Computed values

Formula & Symmetry & Case & Functional & Largest displacement magnitude among host-lattice atoms [Å] \\
\hline
H4CoO2Br2 & C2/m & neutral Kr(i), simulation box of 27 atoms & GGA-PBEsol & 2.300 \\